DFT results

Calculations on Ni₂SiAs (P2₁/m) with the learned potential PET-OMATPES (at r²SCAN's structures) yield a formation energy by a learned potential of -0.330 eV per atom, a height by a learned potential above the mixture, or above the other try of 88 meV per atom and a pressure by a learned potential at DFT's cell of 0.1 GPa.